Simulation summary

| formula | system | functional | remark | Δ$_r$E for separately adsorbed species [eV] |
|---|---|---|---|---|
| the reaction MoCpN(CO)2* → MoN(CO)2* + (Cp)* on Mo(110) | - | rev-vdW-DF2 | this method puts whole depositions too far uphill | 0.70 |
| the reaction Al(CH3CH(CH2)CH3)2(iPr-amd)* → Al(CH3CH(CH2)CH3)2* + iPr-amd* on Al-terminated θ-CuAl2(001) | iPr-amd: N,N'-diisopropylacetamidinate | RPBE//rev-vdW-DF2 | this method puts whole depositions too far uphill | -0.14 |